Mg/Ta co-substituted wurtzite AlN with cation-site fractions of 4.17% Mg and 2.08% Ta, stress-free, one quasi-random Al45Mg2TaN48 cell, single domain | PBEsol (remark: the same calculation in r2SCAN+rVV10 missed its lab check) | d33 7.2 pm/V | d31 -2.9 pm/V | d15 -3.2 pm/V | effective d33,f of a film clamped by its substrate, along c 5.23 pm/V
polar orthorhombic (Pca21) ZrO2 with La on 6.25% of the cation sites, Ga on 6.25% of the cation sites and compensating vacancies on 3.12% of the O sites, stress-free, one quasi-random Zr28La2Ga2O62 cell, single domain, axis 1 the long one and 3 along the polarization as counted from fluorite | PBEsol (remark: not checked against measurements; the polar phase is strongly distorted) | d33 0.1 pm/V | d31 24.2 pm/V | d32 -23.9 pm/V | d15 0.4 pm/V | d24 21.1 pm/V | effective d33,f of a film clamped by its substrate, along c -2.33 pm/V
Be/Si co-substituted wurtzite GaN with cation-site fractions of 8.33% Be and 8.33% Si, stress-free, one quasi-random Ga40Be4Si4N48 cell, single domain | LDA (remark: the same calculation in r2SCAN+rVV10 missed its lab check) | d33 2.4 pm/V | d31 -1.3 pm/V | d15 -2.8 pm/V | effective d33,f of a film clamped by its substrate, along c 1.73 pm/V
wurtzite AlN with Mg on 4.17% of the cation sites and Zr on 4.17% of the cation sites, stress-free, one quasi-random Al44Mg2Zr2N48 cell, single domain | LDA (remark: the same calculation in r2SCAN+rVV10 missed its lab check) | d33 8.1 pm/V | d31 -3.2 pm/V | d15 -3.4 pm/V | effective d33,f of a film clamped by its substrate, along c 5.76 pm/V
Ca/Si co-substituted wurtzite Al0.67Sc0.33N with cation-site fractions of 4.17% Ca and 4.17% Si, stress-free, one quasi-random Al28Sc16Si2Ca2N48 cell, single domain | r2SCAN (remark: the same calculation in r2SCAN+rVV10 missed its lab check) | d33 20.1 pm/V | d31 -7.5 pm/V | d15 -2.9 pm/V | effective d33,f of a film clamped by its substrate, along c 10.93 pm/V
wurtzite ZnO with Li on 4.17% of the cation sites and Sc on 4.17% of the cation sites, stress-free, one quasi-random Zn44Li2Sc2O48 cell, single domain | HSE06 (remark: the same calculation in r2SCAN+rVV10 missed its lab check) | d33 11.6 pm/V | d31 -5.4 pm/V | d15 -9.9 pm/V | effective d33,f of a film clamped by its substrate, along c 6.20 pm/V
Ga0.75Sc0.25N (wurtzite), Gd content 16.7% of cation sites, stress-free, one quasi-random Ga28Sc12Gd8N48 cell, single domain | LDA (remark: the same calculation in r2SCAN+rVV10 missed its lab check) | d33 23.9 pm/V | d31 -9.4 pm/V | d15 -4.6 pm/V | effective d33,f of a film clamped by its substrate, along c 11.69 pm/V
cation-codoped polar orthorhombic ZrO2 containing Y (12.5% of cation sites) and Ta (12.5% of cation sites), stress-free, one quasi-random Zr24Y4Ta4O64 cell, single domain, axis 1 the long one and 3 along the polarization as counted from fluorite | r2SCAN (remark: not checked against measurements) | d33 -2.7 pm/V | d31 -7.1 pm/V | d32 -2.6 pm/V | d15 -5.3 pm/V | d24 9.2 pm/V | effective d33,f of a film clamped by its substrate, along c -5.17 pm/V
polar orthorhombic (Pca21) HfO2 with Cr on 12.5% of the cation sites and compensating vacancies on 3.12% of the O sites, stress-free, one quasi-random Hf28Cr4O62 cell, single domain, axis 1 the long one and 3 along the polarization as counted from fluorite | LDA (remark: not checked against measurements) | d33 -1.9 pm/V | d31 -0.8 pm/V | d32 -2.3 pm/V | d15 -1.6 pm/V | d24 7.2 pm/V | effective d33,f of a film clamped by its substrate, along c -3.01 pm/V
Zn/Si co-substituted wurtzite GaN with cation-site fractions of 4.17% Zn and 4.17% Si, stress-free, one quasi-random Ga44Zn2Si2N48 cell, single domain | r2SCAN+rVV10 (remark: this method missed its lab check) | d33 2.6 pm/V | d31 -1.4 pm/V | d15 -3.2 pm/V | effective d33,f of a film clamped by its substrate, along c 1.95 pm/V
polar orthorhombic (Pca21) Hf0.5Zr0.5O2, stress-free, one quasi-random Hf16Zr16O64 cell, single domain, axis 1 the long one and 3 along the polarization as counted from fluorite | PBEsol (remark: not checked against measurements) | d33 -2.3 pm/V | d31 -2.4 pm/V | d32 -2.4 pm/V | d15 -2.7 pm/V | d24 8.4 pm/V | effective d33,f of a film clamped by its substrate, along c -3.82 pm/V
Zn/Sn co-substituted wurtzite GaN with cation-site fractions of 4.17% Zn and 4.17% Sn, stress-free, one quasi-random Ga44Zn2Sn2N48 cell, single domain | LDA (remark: the same calculation in r2SCAN+rVV10 missed its lab check) | d33 3.0 pm/V | d31 -1.6 pm/V | d15 -3.6 pm/V | effective d33,f of a film clamped by its substrate, along c 2.17 pm/V
polar orthorhombic (Pca21) Hf0.5Zr0.5O2 with Bi on 12.5% of the cation sites and compensating vacancies on 3.12% of the O sites, stress-free, one quasi-random Hf14Zr14Bi4O62 cell, single domain, axis 1 the long one and 3 along the polarization as counted from fluorite | HSE06 (remark: not checked against measurements) | d33 -2.5 pm/V | d31 -7.7 pm/V | d32 -2.0 pm/V | d15 -10.4 pm/V | d24 6.2 pm/V | effective d33,f of a film clamped by its substrate, along c -4.79 pm/V
polar orthorhombic (Pca21) HfO2 with Dy on 12.5% of the cation sites and compensating vacancies on 3.12% of the O sites, stress-free, one quasi-random Hf28Dy4O62 cell, single domain, axis 1 the long one and 3 along the polarization as counted from fluorite | LDA (remark: not checked against measurements) | d33 -1.8 pm/V | d31 3.2 pm/V | d32 -3.1 pm/V | d15 5.3 pm/V | d24 10.6 pm/V | effective d33,f of a film clamped by its substrate, along c -1.92 pm/V
cation-codoped polar orthorhombic Hf0.5Zr0.5O2 containing Ga (9.38% of cation sites) and V (9.38% of cation sites), stress-free, one quasi-random Hf13Zr13Ga3V3O64 cell, single domain, axis 1 the long one and 3 along the polarization as counted from fluorite | LDA (remark: not checked against measurements) | d33 -4.2 pm/V | d31 -2.3 pm/V | d32 -4.2 pm/V | d15 -0.2 pm/V | d24 11.0 pm/V | effective d33,f of a film clamped by its substrate, along c -5.74 pm/V
wurtzite AlN with Si on 6.25% of the cation sites and compensating vacancies on 2.08% of the cation sites, stress-free, one quasi-random Al44Si3N48 cell, single domain | LDA (remark: the same calculation in r2SCAN+rVV10 missed its lab check) | d33 6.1 pm/V | d31 -2.5 pm/V | d15 -3.3 pm/V | effective d33,f of a film clamped by its substrate, along c 4.62 pm/V
cation-codoped polar orthorhombic ZrO2 containing La (6.25% of cation sites) and Ta (6.25% of cation sites), stress-free, one quasi-random Zr28La2Ta2O64 cell, single domain, axis 1 the long one and 3 along the polarization as counted from fluorite | LDA (remark: not checked against measurements) | d33 -4.6 pm/V | d31 -1.1 pm/V | d32 -2.1 pm/V | d15 -2.0 pm/V | d24 10.2 pm/V | effective d33,f of a film clamped by its substrate, along c -5.80 pm/V
polar orthorhombic (Pca21) HfO2 with Zr on 25% of the cation sites, stress-free, one quasi-random Hf24Zr8O64 cell, single domain, axis 1 the long one and 3 along the polarization as counted from fluorite | r2SCAN (remark: not checked against measurements) | d33 -1.7 pm/V | d31 -3.6 pm/V | d32 -2.0 pm/V | d15 -3.2 pm/V | d24 6.9 pm/V | effective d33,f of a film clamped by its substrate, along c -3.28 pm/V
Zn/Nb co-substituted wurtzite GaN with cation-site fractions of 25% Zn and 12.5% Nb, stress-free, one quasi-random Ga30Zn12Nb6N48 cell, single domain | r2SCAN (remark: the same calculation in r2SCAN+rVV10 missed its lab check) | d33 4.7 pm/V | d31 -2.0 pm/V | d15 -2.5 pm/V | effective d33,f of a film clamped by its substrate, along c 3.31 pm/V
polar orthorhombic (Pca21) HfO2 with Be on 6.25% of the cation sites and compensating vacancies on 3.12% of the O sites, stress-free, one quasi-random Hf30Be2O62 cell, single domain, axis 1 the long one and 3 along the polarization as counted from fluorite | r2SCAN (remark: not checked against measurements) | d33 -1.2 pm/V | d31 -4.1 pm/V | d32 -1.6 pm/V | d15 -1.1 pm/V | d24 8.9 pm/V | effective d33,f of a film clamped by its substrate, along c -2.83 pm/V
zirconium-doped wurtzite GaN (6.25% of the cation sites) with 2.08% compensating cation vacancies, stress-free, one quasi-random Ga44Zr3N48 cell, single domain | r2SCAN (remark: the same calculation in r2SCAN+rVV10 missed its lab check) | d33 3.4 pm/V | d31 -1.5 pm/V | d15 -3.3 pm/V | effective d33,f of a film clamped by its substrate, along c 2.50 pm/V
Ca/Zr co-substituted wurtzite AlN with cation-site fractions of 8.33% Ca and 8.33% Zr, stress-free, one quasi-random Al40Ca4Zr4N48 cell, single domain | r2SCAN+rVV10 (remark: this method missed its lab check) | d33 9.0 pm/V | d31 -3.7 pm/V | d15 -3.7 pm/V | effective d33,f of a film clamped by its substrate, along c 6.02 pm/V
cation-codoped polar orthorhombic HfO2 containing La (6.25% of cation sites) and Ta (6.25% of cation sites), stress-free, one quasi-random Hf28La2Ta2O64 cell, single domain, axis 1 the long one and 3 along the polarization as counted from fluorite | LDA (remark: not checked against measurements) | d33 -3.3 pm/V | d31 -1.9 pm/V | d32 -1.3 pm/V | d15 -1.7 pm/V | d24 8.3 pm/V | effective d33,f of a film clamped by its substrate, along c -4.43 pm/V
polar orthorhombic (Pca21) ZrO2 with Sr on 3.12% of the cation sites and W on 3.12% of the cation sites, stress-free, one quasi-random Zr30SrWO64 cell, single domain, axis 1 the long one and 3 along the polarization as counted from fluorite | r2SCAN (remark: not checked against measurements) | d33 -2.5 pm/V | d31 -8.5 pm/V | d32 -2.6 pm/V | d15 -5.7 pm/V | d24 9.2 pm/V | effective d33,f of a film clamped by its substrate, along c -5.28 pm/V
polar orthorhombic (Pca21) HfO2 with Lu on 12.5% of the cation sites and Ta on 12.5% of the cation sites, stress-free, one quasi-random Hf24Lu4Ta4O64 cell, single domain, axis 1 the long one and 3 along the polarization as counted from fluorite | r2SCAN+rVV10 (remark: not checked against measurements) | d33 -2.2 pm/V | d31 -3.3 pm/V | d32 -1.7 pm/V | d15 -2.8 pm/V | d24 7.2 pm/V | effective d33,f of a film clamped by its substrate, along c -3.67 pm/V
ZnO (wurtzite), Be content 25% of cation sites, stress-free, one quasi-random Zn36Be12O48 cell, single domain | HSE06 (remark: the same calculation in r2SCAN+rVV10 missed its lab check; functionals disagree widely) | d33 5.5 pm/V | effective d33,f of a film clamped by its substrate, along c 2.73 pm/V
wurtzite Al0.83Sc0.17N with In on 12.5% of the cation sites, stress-free, one quasi-random Al34Sc8In6N48 cell, single domain | HSE06 (remark: the same calculation in r2SCAN+rVV10 missed its lab check) | d33 9.8 pm/V | d31 -3.9 pm/V | d15 -3.2 pm/V | effective d33,f of a film clamped by its substrate, along c 6.38 pm/V
Mg/Nb co-substituted wurtzite GaN with cation-site fractions of 33.3% Mg and 16.7% Nb, stress-free, one quasi-random Ga24Mg16Nb8N48 cell, single domain | PBEsol (remark: the same calculation in r2SCAN+rVV10 missed its lab check) | d33 14.9 pm/V | d31 -5.2 pm/V | d15 -3.0 pm/V | effective d33,f of a film clamped by its substrate, along c 9.55 pm/V
wurtzite GaN with Mg on 6.25% of the cation sites and compensating vacancies on 2.08% of the N sites, stress-free, one quasi-random Ga45Mg3N47 cell, single domain | LDA (remark: the same calculation in r2SCAN+rVV10 missed its lab check) | d33 3.3 pm/V | d31 -1.8 pm/V | d15 -3.9 pm/V | effective d33,f of a film clamped by its substrate, along c 2.39 pm/V
Zn/Nb co-substituted wurtzite GaN with cation-site fractions of 33.3% Zn and 16.7% Nb, stress-free, one quasi-random Ga24Zn16Nb8N48 cell, single domain | r2SCAN+rVV10 (remark: this method missed its lab check) | d33 8.5 pm/V | d31 -3.2 pm/V | d15 -2.6 pm/V | effective d33,f of a film clamped by its substrate, along c 5.82 pm/V
polar orthorhombic (Pca21) Hf0.5Zr0.5O2 with Ba on 6.25% of the cation sites and compensating vacancies on 3.12% of the O sites, stress-free, one quasi-random Hf15Zr15Ba2O62 cell, single domain, axis 1 the long one and 3 along the polarization as counted from fluorite | PBEsol (remark: not checked against measurements) | d33 -2.8 pm/V | d31 -1.9 pm/V | d32 -4.7 pm/V | d15 -4.5 pm/V | d24 6.3 pm/V | effective d33,f of a film clamped by its substrate, along c -4.84 pm/V
polar orthorhombic (Pca21) Hf0.5Zr0.5O2 with N on 1.56% of the anion sites and F on 1.56% of the anion sites, stress-free, one quasi-random Hf16Zr16O62NF cell, single domain, axis 1 the long one and 3 along the polarization as counted from fluorite | r2SCAN+rVV10 (remark: not checked against measurements) | d33 -2.0 pm/V | d31 -2.4 pm/V | d32 -2.4 pm/V | d15 -2.6 pm/V | d24 7.1 pm/V | effective d33,f of a film clamped by its substrate, along c -3.47 pm/V